Compound, Space group, Case, Theory, Remark, Result
wurtzite AlN, -, "point defect Na_Al, charge 0, spin 1, about Cs symmetry, nucleus: N with 3 Al at 1.82 to 1.84 Å and 1 Na at 2.20 Å, 3.55 Å from the atom with the most spin", HSE06, -, ¹⁴N principal hyperfine coupling constant (smallest in magnitude) 0.08 MHz; ¹⁴N HFC principal value Aii (second largest in magnitude) -0.24 MHz; largest-magnitude principal value of the ¹⁴N hyperfine tensor 4.76 MHz; core polarisation term of the ¹⁴N isotropic HFCC -1.69 MHz
Ga-site-doped GaP (F-43m) with 7.7×10²⁰ Si atoms per cm³ (3.12% of that sublattice), -, "periodic array of neutral dopants, at the undoped r2SCAN lattice, no spin-orbit coupling", HSE06 on r2SCAN geometries, not checked against measurements, Fermi level relative to the conduction band minimum in the rigid-band model of the undoped host with the same number of electrons 0.228 eV; density of states at EF with the host bands unperturbed and EF shifted to give the same electron concentration 5.3e+21 per eV per cm³
Ru(acac)3(ads) + H(ads) → Ru(acac)2(ads) + Hacac(ads) on Ru(10-15), -, "Hacac: acetylacetone (enol), acac: acetylacetonate", harmonic transition-state theory on optB88-vdW//rev-vdW-DF2, "the same calculation in rev-vdW-DF2 missed its lab check on barriers; the path may rise further; the barrier may be far too high, as the path may not begin at the reactant's lowest pose; only an estimate, as no saddle converged", "log10 of the forward reaction rate per site in s⁻¹ at unit coverages and 200 °C 6.6; log10 of the forward reaction rate per site in s⁻¹ at unit coverages and 300 °C 7.6; log10 of the forward reaction rate per site in s⁻¹ at unit coverages and 400 °C 8.3; log10 kb (s⁻¹ per site, unit coverages) at 300 °C 0.5"
the aqueous cleavage of the Si-O bond of Si(OH)2F-OSiH3 (a cluster model of SiO2) by H3PO4, -, "6 further explicit waters, etchant at 1 mol/L, associative path", LC-ωPBE-D3(BJ)/SMD//B3LYP-D4, this method missed its lab check, "ΔG‡(25 °C, largest rise from reactants or any earlier minimum) 62.5 kJ mol⁻¹; log10 of the Eyring rate constant per bond (s⁻¹) at 25 °C and 1 M etchant 1.8"
4H-SiC, P63mc, "B on C's site next to Cl on C's site, in its lowest form at each charge", HSE06, not checked against measurements, "relaxation volume ΔV_rel of the 0 charge state 16.5 Å3; formation energy sensitivity to equibiaxial tensile strain in the (001) plane for the defect with charge 0, ∂E_form/∂ε -467 meV/%; dE_f/dε for uniaxial stress ∥ [100] (ε > 0 in tension, q = 0, min. over orientations) -199 meV/%; strain derivative of the defect formation energy for uniaxial stress along [100] (tensile strain positive), charge state 0, maximum over defect orientations -156 meV/%"
OsSi, "Pm-3m, No. 221", "unsupported nanowire of diameter 0.56 nm with its axis along [111], made, 10 atoms per repeat, as Os5Si5", PBEsol on rescaled r2SCAN geometries, this method missed its lab check on elements' work functions; partly reconstructed from the ideal cut, work function 4.89 eV
"Sb_n cluster (n = 3) on silylated α-cristobalite SiO2(101) (OSiMe3 coverage 2.4 nm⁻², OH coverage 2.4 nm⁻²)", -, "lowest form found, unreacted with the surface", PBEsol, the same calculation in r2SCAN+rVV10 missed its lab check; an atom lies within the surface; may include a change of the surface itself; includes the cost of raising sunken adatoms to the surface; the flat form isn't level, energy to remove one atom from the cluster as an isolated adatom 2.63 eV
"ZrO2(-111) (monoclinic, clean surface)", -, "Ti atom (bonded to 4 Cl, and to O of the surface) of intact adsorbed TiCl4, coverage 0.75 per nm²", HSE06 ΔSCF on r2SCAN+rVV10 geometries, "not checked against measurements; less sure, as electrons probably drifted into a level that the hole pulls down; less sure for a transition metal in a compound", EB(Ti 2p3/2) − EB(Ti 2p3/2 of Ti bonded to 4 Cl in gas-phase TiCl4) -1.56 eV
"one Pt adatom at the A step of Zn(0001), the step with a square microfacet", -, -, RPBE, "the same calculation in r2SCAN+rVV10 missed its lab check on metal adatoms; the adatom is metastable, as it's lower once it enters or rearranges the surface", "adsorption energy of the adatom attached to the step from the lower terrace, free-atom reference (negative = bound) -5.156 eV"
the reaction SiHCl3* → SiHCl2* + Cl* on Ni/Si-terminated NiSi(111) precovered with 8.6 CO per nm², -, 1.16 nm² cell, harmonic transition-state theory on r2SCAN+rVV10//rev-vdW-DF2, "the same calculation in rev-vdW-DF2 missed its lab check on clean surfaces' barriers; the barrier may be too high, as the path starts above the reactants' lowest state; the surface itself rearranges; the layer rearranges into a higher form than its reference, and a lower one may exist; further bonds break past the saddle", decadic logarithm of the reactive sticking coefficient at 300 °C in the absence of blocking by the layer -23.2
TS of the oxidative addition Co(CH2CHCH2)(CO)2(g) + CH3CH2I(g) → Co(CH2CHCH2)(C2H5)I(CO)2(g), -, singlet path, ωB97X-D3(BJ), -, imaginary frequency magnitude 408 cm^-1; Hirshfeld charge of the first reactant fragment -0.04 e
ordered Hf0.5Zr0.5O2, "Pc, No. 7", "Al_Zr–W_Hf, polar orthorhombic phase, Hf and Zr in alternate (001) planes, charge -3, spin 1, about C1 symmetry, nucleus: Zr with 7 O at 2.06 to 2.45 Å and 1 W at 2.77 Å, 2.77 Å from the atom with the most spin", PBEsol on HSE06 geometries, hardly checked against measurements for such a metal; the isotropic part is numerically unsure by about 3 MHz; the isotropic part lacks core polarization, isotropic hyperfine parameter a for zirconium-91 4.53 MHz
the reaction hfac* + N2H4* → Hhfac* + NH2NH* on Ir(100), -, "Hhfac: hexafluoroacetylacetone (enol), hfac: hexafluoroacetylacetonate", harmonic transition-state theory on r2SCAN+rVV10//rev-vdW-DF2, the same calculation in rev-vdW-DF2 missed its lab check on barriers, "log10 of the forward reaction rate per site in s⁻¹ at unit coverages and 200 °C 9.8; log10 of the forward reaction rate per site in s⁻¹ at unit coverages and 300 °C 10.3; log10 of the forward reaction rate per site in s⁻¹ at unit coverages and 400 °C 10.6; log10 kb (s⁻¹ per site, unit coverages) at 300 °C 8.3"
amorphous InGaZnO_x (In/Ga/Zn molar ratio 1/4/1), -, "O atom (neighbours Ga at 1.91 Å (which has 5 O), Zn at 2.12 Å (4 O), In at 2.12 Å (5 O), In at 2.37 Å (6 O); 2.41 Å from the defect) at an O vacancy (charge +2; the missing O was bonded to 2 Ga and 1 Zn; nearest metals Ga at 1.9 Å, Zn at 2.1 Å, Ga at 2.6 Å, Ga at 3.4 Å and Ga at 3.4 Å)", HSE06 ΔSCF on r2SCAN geometries, "not checked against measurements; a learned potential made the glass; includes a lasting rearrangement of the glass; without the cell's charged background, about 0.2 eV higher per unit of positive charge", O 1s core-level binding energy shift relative to the O average in the defect-free film -0.10 eV
rutile SnO2, P42/mnm, "Sc on Sn's site, charge 0, spin 1/2, about Cs symmetry, nucleus: Sn with 6 O at 2.00 to 2.16 Å, 2.16 Å from the atom with the most spin", PBEsol on HSE06 geometries, -, N↑ − N↓ in the atom's Voronoi cell -0.005 electrons
β-Ga2O3 (C2/m) with 8.33% Y occupancy of the Ga sublattice (N_Y = 3.2×10²¹ cm⁻³), -, "periodic array of neutral dopants, site beside 6 O, at the undoped r2SCAN lattice, site symmetry m", r2SCAN, not checked against measurements, mean nearest-neighbour distance of yttrium 2.211 Å; minimum nearest-neighbour distance of Y 2.130 Å; largest distance from Y to a nearest neighbor 2.300 Å; off-site displacement of the yttrium atom 0.26 Å; mean undoped-host bond length at the substitution site 1.998 Å
Al-site-doped AlP (F-43m) with 7.6×10²⁰ Sn atoms per cm³ (3.12% of that sublattice), -, "periodic array of neutral dopants, at the undoped r2SCAN lattice, no spin-orbit coupling", TASK on r2SCAN geometries, not checked against measurements, εF − εc for the undoped host with a jellium background at matched electron concentration 0.376 eV
F⁻/NH4⁺ attack on the Si–O bond of Si(NH2)3–OSiH3 (SiON cluster model) in water, -, "3 further explicit waters, etchant at 1 mol/L, its parts already together, associative path", r2SCAN-D4/SMD//B3LYP-D4, this method missed its lab check, Gibbs free energy of the third intermediate (adduct) relative to the separated reactants at 25 °C -32.0 kJ mol⁻¹; Gibbs free energy of the fourth transition state (Si-O bond cleavage) relative to the separated reactants at 25 °C 23.2 kJ mol⁻¹; Gibbs free energy of the product complex relative to the separated reactants at 25 °C -21.0 kJ mol⁻¹
zinc-blende GaSb, -, point defect Br_Sb, DD-RSH-CAM, "an unsure finite-size correction; not converged with the cell's size; spin-orbit coupling matters here, and is left out", (+/0) charge transition level above the VBM 0.80 eV; (+/0) charge transition level below the CBM 0.21 eV
"Mg-Ge codoped zincblende GaN with 4.17% and 4.17% of the cations replaced, respectively", -, "stress-free, one quasi-random Ga44Mg2Ge2N48 cell", LDA, not checked against measurements, lattice constant a 4.463 Å
corundum (Al2O3), -, "Ca_Al–Cu_i, charge -1, spin 1/2, about C3 symmetry, nucleus: Ca with 9 O at 2.04 to 2.80 Å, part of the defect, 2.7 Å from the atom with the most spin", HSE06, this charge is never the stable one, quadrupole coupling constant e²qQ/h of ⁴³Ca -8.82 MHz; ηQ 0.00; N↑ − N↓ in the atom's Voronoi cell 0.000 electrons
amorphous In-Ga-Zn oxide (In:Ga:Zn = 3:1:1), -, "O atom (of a hydroxyl; neighbours In at 2.20 Å (which has 5 O), In at 2.22 Å (5 O), In at 2.40 Å (6 O); H at 1.003 Å; 1.0 Å from the defect) at interstitial H (charge +1; as a hydroxyl; nearest metals In at 2.6 Å, Ga at 2.7 Å, In at 2.7 Å, In at 2.8 Å and In at 2.8 Å), 1 eV broadening, energy scale calibrated to ZnO's measured peak", LAK with a full core hole on r2SCAN geometries, such values missed their lab check; a learned potential made the glass, "O K-edge onset energy (σ = 0.25 Mb) 532.69 eV; center of gravity of the O K-edge absorption from 528 to 548 eV 539.50 eV; X-ray absorption peak energy Ep (O K edge, 1st of 4 peaks) 534.2 eV; E_peak (O K-edge XAS, 2nd of 4 peaks) 536.2 eV; E_peak (O K-edge absorption, peak 3 of 4) 539.6 eV; X-ray absorption peak energy Ep (O K edge, 4th of 4 peaks) 546.6 eV"
"aqueous Sn(OH)-OSnOH + HF reaction (Sn–O cleavage, SnO cluster model)", -, "3 further explicit waters, etchant at 1 mol/L, a path on which the metal first binds the new group", ωB97M-V/SMD//B3LYP-D4, "this method missed its lab check; rough, as its top isn't a saddle; the metal has fewer neighbors than in many solids, so may react far more easily than its film; the metal may hold too few waters; ωB97M-V's barriers on metals are below measured ones; forms with a further bridge, which can be much lower, were left out", "ΔG‡(25 °C, largest rise from reactants or any earlier minimum) 32.4 kJ mol⁻¹; log10 of the Eyring rate constant per bond (s⁻¹) at 25 °C and 1 M etchant 7.1"
otherwise H-covered Si(110), -, "band of the rock of SiH3 bonded to Si (mixed with the motion of the slab's own bonds; 2 modes per cell) at the reacting site after the step SiH4(g) → SiH3* + H* (at two bonded surface atoms (bare Si and bare Si)), 1.3 nm² cell", rev-vdW-DF2, not checked against measurements; the product may have lower forms, IIR per cell (E ⊥ surface) 1.0 km/mol
gaseous BMe2(SiCl3), -, name: dimethyl(trichlorosilyl)borane, binary-encounter-Bethe (BEB) theory on Hartree-Fock orbitals with an ωB97M-V threshold, this method missed its lab check, total electron ionization (EI) cross-section maximum 19.1 Å²
MoO2Cl2 adsorbed on Si-terminated tetragonal MoSi2(112) precovered with 7.3 H per nm², -, 1.24 nm² cell, optB88-vdW//rev-vdW-DF2, "the same calculation in rev-vdW-DF2 missed its lab check on clean surfaces; the surface itself rearranges; the layer rearranges into a higher form than its reference, and a lower one may exist; an adsorbed state may be short-lived; it may split as it lands", adsorption energy E_ads (negative = bound) -2.96 eV; change in E_ads with respect to the pristine surface (positive = less strongly bound) 0.06 eV
pristine Mo(110), -, "band of the in-plane vibration of H bonded to three Mo (the lower in wavenumber of 2 such; one mode per cell) at the reacting site after the step NMe2* → MeN=CH2* + H* (earlier: NMe2 is adsorbed alone), 1.1 nm² cell", PBEsol, not checked against measurements; the product may have lower forms, IIR per cell (E ⊥ surface) 0.0 km/mol
Ge, "Fd-3m, No. 227", "ordered alloy with Al substituting for 1 of 16 Ge atoms, neutral Ge15Al cell of symmetry F-43m, in tension along [111], other stresses relaxed", r2SCAN, -, smallest germanium–germanium separation at maximum stress between atoms that were neighbours at zero strain 2.49 Å; maximum Ge-Ge distance at maximum stress among pairs that are neighbors at zero strain 2.94 Å; smallest germanium–aluminum separation at maximum stress between atoms that were neighbours at zero strain 2.54 Å; length of the longest original Ge–Al bond at the stress maximum 2.76 Å
oxidation of the Ge–Si bond in GeH2(OH)-SiH3 (a cluster model of SiGe) by aqueous H2O2 in the presence of NH3, -, "3 further explicit waters, etchant at 1 mol/L, its parts already together, multistep oxidation", LC-ωPBE-D3(BJ)/SMD//B3LYP-D4, this method missed its lab check; ωB97M-V's barriers for Ge and SiGe are far above those from measured etch rates, "ΔG‡(25 °C, largest rise from reactants or any earlier minimum) 100.9 kJ mol⁻¹; log10 of the per-bond transition state theory rate in s⁻¹ at 25 °C with 1 M preformed etchant complex -4.9"
OH⁻-mediated Ge–Si bond scission in the SiGe model cluster Ge(SiH3)2F-SiH3 in water, -, "3 further explicit waters, etchant at 1 mol/L, associative path", ωB97M-V/SMD//B3LYP-D4, "this method missed its lab check; no saddle was found, so a constrained structure stands in for it", electronic energy ΔE of the second TS (rupture of the Ge–Si bond) measured from the separated reactants 16.2 kJ mol⁻¹
gaseous LuH3, -, name: lutetium trihydride, binary-encounter-Bethe (BEB) theory on G0W0 levels//ωB97X-D3(BJ), not checked against measurements, total electron ionization (EI) cross-section maximum 6.48 Å²; electron impact energy at maximum σ_ion 66 eV
amorphous In-Zn oxide (In:Zn = 1:3), -, "O atom (bonded to 1 In and 3 Zn; 2.02 Å from the defect) at interstitial H (charge +1; as a hydroxyl; nearest metals Zn at 2.2 Å, Zn at 2.3 Å, Zn at 2.5 Å, Zn at 2.7 Å and Zn at 2.7 Å)", r2SCAN, "not checked against measurements; a learned potential made the glass; without the cell's charged background, about 0.2 eV higher per unit of positive charge; with the core hole its sign may differ", "ΔEB(O 1s, initial state) with respect to the pristine-film O average -0.01 eV; O 1s binding energy shift in the initial-state approximation, relative to the same atom without the defect 0.23 eV"